First-principles data

transition-state theory on optB88-vdW//r²SCAN+rVV10 (no better than guessing on published processes) predicts that the initial uptake of bis(tert-butylimido)bis(dimethylamido)molybdenum after the inhibitor 3-hexyne (100 Pa; a full layer wherever it stays) on clean W(110) vs. a-Si3N4 bearing 4.3 NH2/nm² and 4.3 NH/nm² (precursor pressure of 10 Pa) (remark: r2SCAN+rVV10 missed its lab check on sticking probabilities; first steps on ideal surfaces, not a film's selectivity; one patch of a glass that a learned potential made; the limits are for a further step that takes 1 s or no time; the slab has a lower form; this approach missed its lab check on selectivity; uptake on W(110) is rough) has a lower bound on log10 of the ratio of uptake rates, W(110) to Si3N4, at 150 °C of -48.0, a lower bound on log10 of the ratio of uptake rates, W(110) to Si3N4, at 250 °C of -41.6, a lower bound on log10 of the ratio of uptake rates, W(110) to Si3N4, at 350 °C of -37.2, an upper limit of log10 of the uptake rate on W(110) over that on Si3N4 at 150 °C of -44.3, an upper limit of log10 of the uptake rate on W(110) over that on Si3N4 at 250 °C of -36.1 and an upper limit of log10 of the uptake rate on W(110) over that on Si3N4 at 350 °C of -30.6.